Computed values

At the r2SCAN level, the V-Mn-Al compound V3Mn2Al3 (Immm, orthorhombic) shows a R at λ = 450 nm of 50 %, a R at λ = 550 nm of 50 %, a R at λ = 633 nm of 51 % and a R at λ = 650 nm of 51 %.